Calculated properties

## hexagonal Y₃NiSn₅ [P6̄2m, hexagonal]
r²SCAN results
Y 4d orbital occupancy per atom: 2.2
centroid of the occupied Y 4d PDOS (E_F = 0): -2.48 eV
Ni 3d orbital occupancy per atom: 9.0
centroid of the occupied Ni 3d PDOS (E_F = 0): -1.93 eV
Sn 5s orbital occupancy per atom: 1.4
centroid of the occupied Sn 5s PDOS (E_F = 0): -7.67 eV

## cubic Cs₂AgVBr₆ [Fm3̄m, cubic]
r2SCAN+U+rVV10 results
Cs 5p orbital occupancy per atom: 6.0
occupied Cs 5p band center relative to the valence band maximum: -6.72 eV
Ag 4d orbital occupancy per atom: 9.9
occupied Ag 4d band center relative to the valence band maximum: -2.14 eV
V 3d orbital occupancy per atom: 3.4
occupied V 3d band center relative to the valence band maximum: -1.54 eV